Calculated properties

| crystal | system | theory | remark | result |
|---|---|---|---|---|
| clean Si(001)-2×1, strained by −3.0% in its plane | reaction SiH2Cl2(g) → SiH2Cl* + Cl* (dissociative adsorption; the two halves go to the two atoms of one dimer) at whichever two nearby dimer atoms give the lowest path (bare Si and bare Si), 2.22 nm² cell | transition-state theory on HSE06-D3(BJ)//r2SCAN+rVV10 | r2SCAN+rVV10 missed its lab check on barriers | log10(k/s⁻¹) from the adsorbed state at 800 °C 11.3; log10(k/s⁻¹) from the adsorbed state at 1000 °C 11.4 |
| Si0.5Ge0.5(100)-(2×1), with one H on each dimer atom | etch step (*Si)2(*SiH)GeF + HF(g) + H2O(g) → (*Si)(*SiH)GeF2 + *SiH + H2O(g) (HF breaking the Ge-Si back bond, with H2O as the proton's relay), reactant-state bonds at one Ge centre: r(Ge–F) = 1.76 Å, r(Ge–Si) = 2.40/2.41/2.45 Å, cell area = 1.22 nm² | transition-state theory on HSE06-D3(BJ)//r2SCAN+rVV10 | r2SCAN+rVV10 missed its lab check on barriers; one random arrangement of the alloy; other bonds change too | log10(k/s⁻¹) from the adsorbed state at 25 °C -19.6; log10(k/s⁻¹) from the adsorbed state at 250 °C -6.2; log10(k/s⁻¹) from the adsorbed state at 600 °C 0.9 |